Calculated properties

1. Cu2O2Sr (space group I4_1/amd): r²SCAN+U total magnetic moment per atom 0.00 μB per atom
2. BiKSr (space group P6_3/mmc), temperature: 300: Boltzmann equation in PET-MAD, on a structure that the potential relaxed and DFT didn't wave-like tunneling fraction of κL at 300 K from the Boltzmann transport equation with a machine learning potential 4.37 %, Γ_4ph/Γ_total of heat-carrying modes (300 K, BTE, ML potential) 10.5 %, phonon mean free path at which the normalized cumulative κL reaches 0.5 (BTE with an MLFF, T = 300 K) 15.6 nm, lattice thermal conductivity κa at 300 K (Boltzmann transport, ML potential) 1.75 W/m-K, κ_lat along the b axis at 300 K from the phonon Boltzmann equation with a machine-learned potential 1.75 W/m-K, c-axis lattice thermal conductivity at 300 K from the Boltzmann transport equation with a machine-learned potential 2.12 W/m-K
3. Mg8Mn2Ni3O13 (space group Cm): r²SCAN+U average volume per atom 9.5 Å³ per atom
4. Ti5NbTe2 (space group P-4m2), spin-orbit: if heavy: Eliashberg theory (on r²SCAN's linear response, with PBEsol's spin-orbit correction) isotropic Eliashberg Tc 9.3 K, anisotropic Eliashberg Tc with the r2SCAN functional (incl. SOC correction, if any) 9.7 K, electron-phonon coupling constant 0.90, Allen-Dynes logarithmic average frequency ωln (r2SCAN, any SOC correction included) 16.8 meV, linear specific heat coefficient γel (r2SCAN, incl. any SOC correction) 40.66 mJ/(mol K²), London magnetic penetration depth of the defect-free crystal (r2SCAN plus any SOC correction) 76 nm
5. CuAu-I-type AsGa2Sb: G0W0 from r²SCAN p-type Fermi surface complexity factor Nv*K* from G0W0 0.7, single-shot GW effective mass of holes in the lightest direction 0.27 m0, G0W0 hole effective mass along the heaviest direction 0.38 m0, assured hole Fermi-surface complexity factor Nv*K* at the G₀W₀ level 0.7, assured hole density-of-states effective mass (G0W0) 0.23 m0
6. CaLiSn (space group P-6m2): r2SCAN total magnetic moment per atom 0.00 μB per atom
7. Ca2Hf3O8 (space group C2/m), (100) surface: r2SCAN γ_surf 0.83 J m⁻²
8. PtSiS (space group R3m): r²SCAN+D4 shear modulus μ 50 GPa, E-modulus 135 GPa
9. Bi2O7Si2 (space group P2_1/c), (1 0 -2) slab: r2SCAN γ_surf 0.35 J m⁻²
10. MgCo6Ge2Si4 (space group P6/mmm): PBEsol formation enthalpy -0.49 eV per atom
11. Ni3ZnAl2 (space group P-3m1), spin-orbit: if heavy: phonons alone in r²SCAN, at 300 K phonon-limited electrical resistivity at 300 K (r2SCAN, including any spin-orbit correction) 6.30 μΩ·cm, electron λ_mfp (300 K, r2SCAN, any SOC correction applied) 14.4 nm
12. P6SiTm8 (space group Fm-3m): r2SCAN average volume per atom 23.1 Å³ per atom
13. SbTa7 (space group F4_132), (1 0 0) slab: r2SCAN work function 4.07 eV
14. W4ReN3 (space group P3m1): r2SCAN formation enthalpy -0.27 eV per atom
15. SrBi2O6 (space group P-31m), temperature: 300, grain: 50: Boltzmann equation in r²SCAN Tr(κL)/3 at 300 K from DFT (r2SCAN) and the Boltzmann transport equation 5.77 W/m-K, smallest principal value of the lattice thermal conductivity tensor at 300 K from the Boltzmann transport equation with r²SCAN 3.61 W/m-K, r2SCAN Boltzmann-transport lattice thermal conductivity anisotropy (highest/lowest direction) at 300 K 1.90, mean phonon Γ/ω at 300 K (r2SCAN BTE) 1.34 %, Wigner coherence term as a fraction of the total lattice thermal conductivity at 300 K (r2SCAN, Boltzmann transport) 2.58 %, isotropically averaged lattice contribution to the thermal conductivity for a crystallite size of 50 nm at 300 K (DFT, r2SCAN) 3.2 W/m-K
16. C5MgSi5 (space group P3m1): r2SCAN shear modulus μ 171 GPa, E-modulus 397 GPa
17. Mg4O9V2 (space group P-3c1): HSE06 lattice thermal conductivity along the most conductive direction at 300 K from the Boltzmann transport equation with HSE06 5.36 W/m-K
18. Au2Sb2TeSe (space group P-1), (010) surface: r²SCAN+rVV10 IP 5.00 eV
19. Cu4S24Ti11 (space group R-3): HSE06 theoretical smallest valence-to-conduction band separation at the same k-point 0.74 eV, volumetric mass density 3.53 g/cm^3, E_compound − E_competing phases 49 meV/atom
20. B1 CTa, wavelength: 633, thickness: 10: r2SCAN b* (yellowness/blueness) 29, CIELAB chroma 29, solar absorptivity of a planar surface 30 %, visible light transmission (VLT) at 10 nm film thickness 46 %, hyperbolic bandwidth 0.00 eV, polarization contrast in reflectance at 633 nm 0 points
21. GeSi (space group P2_1): Boltzmann equation in r²SCAN Wigner coherence term as a fraction of the total lattice thermal conductivity at 300 K (r2SCAN, Boltzmann transport) 0.46 %, r2SCAN Boltzmann-transport lattice thermal conductivity anisotropy (highest/lowest direction) at 300 K 1.09, smallest principal value of the lattice thermal conductivity tensor at 300 K from the Boltzmann transport equation with r²SCAN 31.70 W/m-K, mean phonon Γ/ω at 300 K (r2SCAN BTE) 0.34 %, isotropic average of the lattice thermal conductivity at 300 K at the r2SCAN level 33.4 W/m-K
22. AlCuO2 (space group I-4m2): HSE06 theoretical band gap Eg 3.02 eV
23. Gd2O15W4 (space group P2_1/c): r2SCAN (remark: without LO-TO splitting) top zone-centre optical mode 1008 cm-1
24. BeTe (space group F-43m), carriers: electrons: PBEsol, with the gap widened to HSE06's ε∞ (scissor-corrected to the HSE06 gap) 6.7, total (electronic + ionic) dielectric constant with the gap shifted to that of HSE06 7.8
25. Cd2Mg6S7Se (space group I4/mmm): r2SCAN total magnetic moment per atom 0.00 μB per atom
26. Li4MoO5 (space group P-1): r²SCAN+U, Reuss's bound at 300 K bulk modulus at 300 K (Reuss average, r2SCAN+U) 62.9 GPa
27. AuMgSb (space group I-4c2), (0 0 1) slab: r²SCAN+rVV10 IP 4.40 eV
28. MgSi2O5 (space group P2/c): r2SCAN ε∞ 2.22, lowest zone-centre optical mode frequency 33 cm-1, maximum zone-center phonon frequency with LO-TO splitting 1279 cm-1
29. CoNi4Be8 (space group R-3m): r²SCAN, harmonic r2SCAN-calculated lowest optical vibrational frequency at Γ (minus sign for imaginary modes) 123 cm-1, r2SCAN frequency of the highest-lying Γ phonon before the LO-TO correction 612 cm-1, r2SCAN frequency of the softest cell-doubling mode (imaginary shown as negative) 55 cm-1, max. imag. phonon freq. (r2SCAN, listed as negative, 0 if none) 0 cm-1, maximum phonon wavenumber at the r2SCAN level 613 cm-1, ⟨ωph⟩ (r2SCAN) 384 cm-1
30. B2O9Sb4 (space group P2_1): HSE06 average volume per atom 23.5 Å³ per atom
31. O3PbSn (space group R-3): Meep, on r²SCAN+rVV10 with the gap of HSE06 wire-grid polarizer extinction ratio at 193 nm 33.3 dB, wire-grid polarizer transmittance at 193 nm 29 %
32. 15R-ZnS (space group R3m), temperature: 500: HSE06 lattice thermal conductivity along the most conductive direction at 500 K from the Boltzmann transport equation with HSE06 15.32 W/m-K, average lattice thermal conductivity without isotope scattering at 500 K from the Boltzmann transport equation using HSE06 15.88 W/m-K, fraction of the scattering of heat-carrying phonons arising from four-phonon (4ph) processes in an HSE06 Boltzmann transport calculation at 500 K 28.1 %, phonon MFP at 50% of cumulative κL at 500 K from the HSE06 Boltzmann transport equation 153.9 nm, κ_lat (a axis, 500 K, HSE06 BTE) 15.32 W/m-K, lattice thermal conductivity along the b axis at 500 K from the Boltzmann transport equation with HSE06 15.32 W/m-K